{"formula": "a single Ta adatom on Cu(100)", "xc": "transition-state theory on RPBE with r2SCAN+rVV10's prefactor", "remark": "the same calculation in r2SCAN+rVV10 missed its lab check on barriers; functionals disagree on its spin", "per-path rate constant for hopping in the lowest-barrier direction at 25 °C [s⁻¹]": 1.7, "per-path rate constant for hopping in the lowest-barrier direction at 100 °C [s⁻¹]": 470, "per-path rate constant for hopping in the lowest-barrier direction at 250 °C [s⁻¹]": 280000, "per-path rate constant for hopping in the lowest-barrier direction at 400 °C [s⁻¹]": 9.9e+06}